crystal  space group  system  method  defect formation enthalpy ΔH_f [eV]
Zr₇HfN₈  C2/m  neutral H interstitial (Hᵢ), supercell size: 32 atoms, reference: pure elements  DFT-PBE  1.38